Calculated properties

abstraction WCl6(g) + GeH3(g) → WCl5(g) + GeH3Cl(g); ωB97X-D3(BJ); q_W (Hirshfeld, product 1) 0.51 e; newly formed Ge–Cl bond distance in product 2 2.15 Å; second-product Mayer bond order for the newly created Ge–Cl bond 1.01; Hirshfeld charge of the germanium atom in the second product 0.33 e
phosphosilicate glass with one P to eight Si (modelled as Si32P4O74), reaction P-O + CH3OH → P-OCH3 + H-O of one molecule with one P-O bond, at one 1.56 Å bond picked as typical, with the attacked P bonded to 4 O, and the leaving O to 1 P and 1 Si at an angle of 124° to the bond; r2SCAN on r2SCAN+rVV10 geometries (remark: the same calculation in r2SCAN+rVV10 missed its lab check on reaction energies; the glass is a bond-switching model; the search may have missed a lower form); energy change on reaction, starting from the free gas and the gas-free glass (negative when favoured) 1.60 eV
surface reaction SiH3CH3* → SiH2CH3* + H* on NiSi (111), Ni/Si-terminated, carrying 1.9 EtCp per nm² beforehand, 1.54 nm² cell; RPBE//rev-vdW-DF2 (remark: no saddle was found on the path; the top lies below the separated reactants or products); maximum energy along the proposed path relative to the separately adsorbed products 1.35 eV
Ni_2 on hydroxylated m-HfO2(-111) (2.3 terminal and 2.3 bridging OH groups per nm²), lowest form found, unreacted with the surface; rev-vdW-DF2 (remark: the same calculation in r2SCAN+rVV10 missed its lab check; the program warned about an electronic state; a cluster changed between flat and heaped in this method; the heaped form may be barely stable, or a saddle); Eb/n relative to isolated gas-phase atoms (positive = bound) 2.74 eV
near-interface O interstitial in Si4O5N2/Si(001), 2.3 Å into the Si from interface 1, bonded to 2 Si at charge 0; HISS (remark: one site in one model; shallow levels aren't counted); charge state stable for all Fermi levels in the Si band gap 0.00 e
Al-As bond breaking by HBr(aq) in AlAs modeled as an Al(OH)2(H2O)-AsH2 cluster, 3 further explicit waters, etchant at 1 mol/L, its parts already together, an alternative to the lowest path found, a path on which the metal first binds the new group; LC-ωPBE-D3(BJ)/SMD//B3LYP-D4 (remark: this method missed its lab check; the metal has fewer neighbors than in many solids, so may react far more easily than its film; the metal may hold too few waters; ωB97M-V's barriers on metals are below measured ones); activation free energy at 25 °C (largest rise from the reactants or any earlier minimum) 40.1 kJ mol⁻¹
tin-doped GeO2 in the rutile (P42/mnm) structure (Sn on 2.08% of Ge sites, 7.5×10²⁰ Sn atoms per cm³), periodic array of neutral dopants, at the undoped r2SCAN lattice, site symmetry mmm; r2SCAN (remark: not checked against measurements); mean nearest-neighbour distance of tin 2.007 Å; shortest Sn nearest-neighbor distance 2.006 Å; longest first-neighbour distance around the tin atom 2.008 Å; Sn offset from the regular lattice position 0.00 Å; mean nearest-neighbour distance at the substitution site in the pristine host 1.888 Å
4H-SiC(000-1) with one H on each top C atom, after adsorbing 24.4 O per nm², removal of one surface atom as Si(g), 0.98 nm² cell; r2SCAN+rVV10 (remark: not checked against measurements; a rebuilt layer, which a real surface needn't reach; an upper bound; on the hexagonally stacked one of this polytype's two terraces); removal energy at the easiest site found, with any ligands taken from the surface 12.35 eV
diamond cubic elemental silicon, substitutional Al dopant next to a Fe interstitial (Al_Si–Fe_i), net spin 4 μB at charge +1 and 3 μB at charge 0; DD-r2SCAN (remark: such values missed their lab check); classical (Franck-Condon) emission energy for radiative electron capture at charge +1 0.90 eV; optical ionization energy (vertical) for electron detrapping from charge 0 1.10 eV; vertical hole photoionization energy of the defect in charge state +1 0.25 eV
Ru-on-Ru(10-11) thermal ALD (Ru(EtCp)(dmpd) → H2O), doses: 10 Pa for 2 s then 100 Pa for 10 s, with 5 s purges, dmpd: 2,4-dimethylpentadienyl; a mean-field microkinetic model on optB88-vdW//rev-vdW-DF2 (worse than guessing on published processes) (remark: this model missed its lab check; the model has no sink for the precursor's carbon, so any that stays limits growth); lower bound of the atomic layer deposition temperature window, scanned over 50–400 °C 225 °C
surface reaction Si2H6(a) → 2 SiH3(a) on Si-terminated NbSi2 (10-12) precovered with 9.1 Cl per square nanometre, 1.53 nm² cell; optB88-vdW//rev-vdW-DF2 (remark: the same calculation in rev-vdW-DF2 missed its lab check on clean surfaces' barriers; the layer has a lower arrangement that the search missed; the surface itself rearranges; counts from the reactant's rearranged layer; the top may be too high, as its layer is in a higher form than the reactant's; the search may have missed a lower arrangement of the layer; may include a further rebuilding of the surface; getting through the layer probably has a higher barrier; only an estimate, as no saddle converged); transition-state energy referenced to the vapour-phase reactant 1.21 eV
zinc-blende aluminium arsenide, Si dopant on an Al site next to an Al-site vacancy (Si_Al–V_Al), in its lowest form at each charge; HSE06 (remark: the spin is unsure; not checked against measurements); V_rel (q = 0) -12.6 Å³; lower bound over defect orientations of the formation energy change per unit tensile biaxial strain in the (001) plane, defect charge 0 23 meV/%; biaxial strain coefficient of the defect formation energy ((001) plane, tensile positive), highest value over all orientations, charge state 0 82 meV/%; strain sensitivity of the defect formation energy under [110] uniaxial tensile stress, signed minimum over orientations (q = 0) -16 meV/%; highest slope of formation energy vs. tensile strain among defect orientations, uniaxial stress along [110], charge 0 47 meV/%
bare (001) surface of C54-TiSi2, C atom (bonded to 3 H and C; one of 6 alike) of intact adsorbed SiH2(NHtBu)2, coverage 0.64 per nm²; RPBE ΔSCF on r2SCAN+rVV10 geometries (remark: not checked against measurements; the thin slab distorts; the surface is metastable, as it has a lower form; at best metastable, as a reacted form is lower; the hole is probably overscreened in this small cell); core-level C 1s binding-energy shift (relative to C bonded to 3 H and C in gaseous SiH2(NHtBu)2, after adding the adsorbate-free surface's work function) -1.02 eV
BN (space group F-43m), Fe on B's site, charge 0, spin 5/2, about Td symmetry, nucleus: B with 4 N at 1.53 to 1.58 Å, 2.61 Å from the atom with the most spin, mean of 12 alike; HSE06 (remark: in a test radical the isotropic part was over 25% off the all-electron value); principal ¹¹B hyperfine coupling constant of smallest magnitude 0.17 MHz; intermediate-magnitude principal value of the ¹¹B hyperfine tensor 0.56 MHz; boron-11 HFC principal value (largest in magnitude) 4.20 MHz; core spin-polarisation contribution to the ¹¹B Fermi contact term -0.02 MHz
CoCl_ad on the CoSi(100) facet terminated by both Co and Si and already bearing N(CH3)2 at a surface density of 3.4 nm⁻², 1.17 nm² cell; rev-vdW-DF2 (remark: this method missed its lab check on clean surfaces); reaction energy of formation from solid cobalt, gaseous HCl and gaseous H2 -1.19 eV; coverage-induced change in adsorption energy from the clean surface (positive if weaker) -0.35 eV
HCOOH* dissociation to HCOO* + H* on N(CH3)2/Mo(110) with 4.5 N(CH3)2 species/nm², 1.12 nm² cell; rev-vdW-DF2 (remark: this method missed its lab check on clean surfaces' barriers; the layer rearranges into a higher form than its reference, and a lower one may exist; the barrier may be too high, as the path starts above the reactants' lowest state); energy barrier for the surface reaction from the adsorbed initial state 0.42 eV
(111) face of Ge with one Ge–H bond per top-layer atom, ordered monolayer of the alkene C14H28 (Ge-H* + R-CH=CH2 → Ge-CH2CH2R*, R = dodecyl); optB88-vdW on rev-vdW-DF2 geometries (remark: not checked against measurements; a small difference, which magnifies errors); ΔE_rxn per additional molecule for a coverage change from 3.61 to 4.81 nm⁻² (exothermic if negative) -3.0 eV
a-InGaO (In:Ga = 1:5), O atom (neighbours Ga at 1.84 Å (which has 4 O), Ga at 1.92 Å (5 O), Ga at 2.01 Å (6 O); 2.8 Å from the defect) at an O vacancy holding one H (charge -1; as H on metal; the missing O was bonded to 3 Ga; nearest metals Ga at 1.9 Å, Ga at 2.1 Å, Ga at 2.2 Å, Ga at 3.2 Å and Ga at 3.3 Å); r2SCAN ΔSCF (remark: not checked against measurements; a learned potential made the glass; metals trap two of the electrons, and in HSE06 such forms are almost never as stable as charge +1; without the cell's charged background, about 0.2 eV higher per unit of positive charge); ΔEB(O 1s) with respect to the pristine-film O average -0.40 eV
unfunctionalized RuAl(110), ordered monolayer of the phosphonic acid C8H19O3P (R-PO(OH)2 → RPO3H* + ½ H2, R = octyl); rev-vdW-DF2 (remark: this kind of calculation missed its lab check; r2SCAN+rVV10's magnetism here may be an artefact); most favorable packing density by energy per molecule (3.19 or 3.99) 3.19 molecules/nm²
wurtzite CdSe, space group P6₃mc (No. 186), doped with I at 2.78% of the Se sites (4.9×10^20 cm^-3), periodic array of neutral dopants, at the undoped r2SCAN+rVV10 lattice, no spin-orbit coupling; HSE06 on r2SCAN geometries (remark: not checked against measurements); impurity potential seen by electrons 0.98 eV from EC at a crystal momentum transfer of 0.45 Å⁻¹ (rms matrix element × V_cell) 7 eV Å³
a-InZnO (In:Zn = 1:2), O atom (bonded to 1 In and 3 Zn; to 2 In and 2 Zn without the defect; 3.69 Å from the defect) at interstitial H (charge -1; as a hydroxyl; nearest metals Zn at 2.7 Å, In at 2.7 Å, Zn at 2.8 Å, Zn at 3.1 Å and Zn at 3.1 Å); HSE06 on r2SCAN geometries (remark: such values missed their lab check; a learned potential made the glass; it may ionize in a larger cell; metals trap two of the electrons, and in HSE06 such forms are almost never as stable as charge +1; includes a lasting rearrangement of the glass); ¹⁷O quadrupolar coupling constant C_Q -2.35 MHz
reaction Al(Me-amd)I2* → AlI2* + Me-amd* on Al/Cu-terminated θ-CuAl2(101), Me-amd: N,N'-dimethylacetamidinate; rev-vdW-DF2 (remark: this method puts whole depositions too far uphill); energy change of the surface reaction, each species adsorbed on its own 0.38 eV
GaSb (F-43m) with Sn on 6.25% of the Ga sites (1.1×10²¹ cm⁻³), periodic array of neutral dopants, at the undoped r2SCAN+rVV10 lattice, no spin-orbit coupling; HSE06 on r2SCAN geometries (remark: not checked against measurements); εF − εc for rigid undoped-host bands at matched electron concentration 0.633 eV; N(EF) of the undoped host with rigid bands filled to the same electron concentration 6.3e+21 per eV per cm³
rutile SnO2(110) hydroxylated to 4.7 terminal OH and 4.7 bridging OH per nm², C atom (in C2H5Ga; bonded to 3 H and C) of the adsorbed product of the step O-H* + O-GaEt2* → (O)2GaEt* + C2H6 (earlier: GaEt3 binds at O-H and loses Et as C2H6), coverage 0.78 per nm²; r2SCAN+rVV10 (remark: the product may have lower forms); carbon–hydrogen bond length 1.09 Å; carbon–carbon bond length 1.53 Å; z coordinate relative to the highest non-hydrogen atom of the slab without adsorbate 2.1 Å
aqueous ligand exchange [Mo(H2O)6]³⁺ + C2H6O7P2²⁻ → [Mo(C2H6O7P2)(H2O)4]⁺ + 2 H2O, ligand, in any protonation state: 1-hydroxyethane-1,1-diphosphonate; PBE0-D3(BJ)/SMD//B3LYP-D4 with 12 explicit outer waters (remark: the same calculation in ωB97M-V/SMD missed its lab check; the method's mean absolute error on like measurements is 3.3 log units); decadic logarithm of the complexation constant at 25 °C 9.5
shorted FeCAP made of (001)-oriented Pca21 Hf0.5Zr0.5O2 and (100)-oriented, oxygen-terminated RuO2 electrodes, 8 cation planes thick, ordered alloy, rutile RuO2 strained to fit the film, abrupt single-domain model, polarization counted from cubic fluorite, with 1/2 O removed and 1/2 F added for each outermost cation at its top interface, polarized away from the top interface, at the interface that the polarization points toward; r2SCAN+rVV10 (remark: not checked against measurements; the film reconstructed here); N_contacts/A for O(film)–Ru(electrode) 7.6 per nm²; minimum O(film)–Ru(electrode) interatomic distance d_min 1.86 Å; mean separation of film O and electrode Ru atoms in contact across the interface 2.01 Å; N_contacts/A for Zr(film)–O(electrode) 6.3 per nm²; minimum Zr(film)–O(electrode) interatomic distance d_min 2.03 Å; mean separation of film Zr and electrode O atoms in contact across the interface 2.18 Å
aqueous reaction of water with the SiGe model cluster Ge(SiH3)(OH)2-SiH3 that breaks the Ge–Si bond, no further explicit waters, etchant at 1 mol/L, direct path with no adduct; r2SCAN-D4/SMD//B3LYP-D4 (remark: this method missed its lab check; ωB97M-V's barriers for Ge and SiGe are far above those from measured etch rates); activation free energy at 25 °C (largest rise from the reactants or any earlier minimum) 173.6 kJ mol⁻¹; log10 of the Eyring rate constant per bond (s⁻¹) in pure water at 25 °C -17.6
AlN(0001), with NH2 on three in four of the top Al atoms and NH3 on the rest, then modified (NH2 replaced by F: 1.0 per nm²), recoil ejection of F from the surface, kick along the outward normal to the F atom, which has 1 F-Al bond to the surface and lies 0.80 Å below the highest atom, 1.00 nm² cell at 0 K, one trajectory after a recoil of 9.106 eV; r2SCAN molecular dynamics; potential energy gain after 47.51 fs 5.15 eV; potential energy gain after 54.99 fs 5.39 eV
polar orthorhombic (Pca21) Hf0.5Zr0.5O2 with Ho on 12.5% of the cation sites and compensating vacancies on 3.12% of the O sites, stress-free, one quasi-random Hf14Zr14Ho4O62 cell, uniform polarization reversal with oxygen crossing the cation planes, through Pbcm; r2SCAN (remark: the same calculation in r2SCAN+rVV10 missed its lab check; real films switch at far lower fields); intrinsic switching field from the maximum slope of the energy path, forward 22.5 MV/cm; backward-switching intrinsic Ec, from the steepest gradient of the energy–polarization path 29.8 MV/cm
the aqueous cleavage of the In-P bond of In(OH)2(H2O)-PH2 (a cluster model of InP) by water (helped by NH3), 3 further explicit waters, etchant at 1 mol/L, hydrolysis; ωB97M-V/SMD//B3LYP-D4 (remark: this method missed its lab check; the metal has fewer neighbors than in many solids, so may react far more easily than its film; the metal may hold too few waters; ωB97M-V's barriers on metals are below measured ones); in vacuo electronic energy contribution to the free energy of activation at 25 °C 133.2 kJ mol⁻¹; contribution of implicit solvation to the free energy of activation at 25 °C -8.7 kJ mol⁻¹; thermal enthalpy part of the Gibbs energy barrier at 25 °C 1.8 kJ mol⁻¹; contribution of the entropy of activation to ΔG‡ at 25 °C (−TΔS‡) -4.4 kJ mol⁻¹
Si dangling bond back-bonded to three C atoms near the interface of SiO2 on the polar faces of 4H-SiC (model 3), 0.6 Å into the 4H-SiC from interface 1, the Si face, (0001), of 4H-SiC against SiO2, total charge 0, reaction: Si• + H2O → Si-OH + H; HISS (remark: one path at one site in one model; the released atom ends up bonded, not free; not checked against measurements); energy of the reaction-path starting point relative to the neutral dangling bond and H2O at infinite separation -0.08 eV; energy of the final state with respect to the neutral dangling bond plus free H2O -2.68 eV
BP (space group F-43m), in tension along [100], other stresses relaxed; r2SCAN; minimum acoustic wave modulus ρv_min² (20% strain in tension) 61.3 GPa; minimum acoustic wave modulus ρv_min² (27.5% strain in tension) 21.9 GPa